First-principles data

formula	space group	case	experimental value	functional	result
In2 Nb2 S3 Tl13	P$\bar{6}$m2	-	-	r2SCAN meta-GGA	magnetic moment 0.00 μB/atom
cubic Laves phase GdAl$_2$	-	-	saturation moment per atom 2.37 μB	r2SCAN meta-GGA	largest atomic moment 7.34 μB; magnetisation 1.44 T; size of the spin polarisation at Fermi level 9 %; lead of parallel spins over the best other order 21 meV per magnetic atom
Ag1 K1 O1	P6$_3$/mmc	-	-	r2SCAN meta-GGA	formation energy -0.59 eV/atom
Sr2CrO3	Immm	-	-	DFT (PBE)	volume 15.0 Å³/atom
Ga1 Ge2 Li4 Ni3	R3m	-	-	r2SCAN meta-GGA	magnetic moment 0.00 μB/atom
CsAu3S2	P-3m1	-	-	HSEsol	computed least direct gap 2.87 eV; computed band gap with spin-orbit coupling 2.51 eV; density 7.40 g/cm³; energy above competing phases -43 meV/atom
K3 Sb1 Se4	I$\bar{4}$3m	-	-	r2SCAN+rVV10	computed band gap 1.75 eV
Li1 Lu2 Na1 O4	Pmma	compare: mixture	-	BEEF-vdW	formation energy in BEEF-vdW -2.877 eV per atom; spread of the formation energy over BEEF-vdW's ensemble 0.291 eV per atom; spread of the energy above the mixture of its competing phases 15 meV per atom; share of the ensemble in which it lies below the mixture of its competing phases 4 %
Cl1 Eu1 F6 P1	P6$_3$/mmc	-	-	r2SCAN+rVV10	formation energy -3.10 eV/atom
Sr4Hf3O10	I4/mmm	-	-	DFT (PBE)	volume 14.8 Å³/atom
Hf2 Lu1 N2	P$\bar{3}$m1	-	-	r2SCAN meta-GGA	volume 14.5 Å³/atom
Bi2OCl2F2	P-1	gap: HSE06, wavelength: 589, thickness: 500	-	r2SCAN+rVV10 with independent particles and HSE06's gap, at 589 nm	refractive index at 589 nm, if that lies below the direct gap 2.14; birefringence at 589 nm, if that lies below the direct gap 0.162
Ca1 P2 Pd3	P$\bar{3}$m1	-	-	r2SCAN meta-GGA	density 6.81 g/cm³; energy above competing phases 153 meV/atom; cohesive energy 4.24 eV/atom; states at Fermi level 0.44 per eV per atom
Ba2 Mn1 O3	P$\bar{1}$	-	-	r2SCAN+U	magnetic moment 0.00 μB/atom
Ca1 Hf1 O5 Si1	P$\bar{1}$	-	-	DFT (PBE)	volume 13.0 Å³/atom
Br1 Cl1 Pd1	P$\bar{1}$	-	-	rev-vdW-DF2	volume 25.4 Å³/atom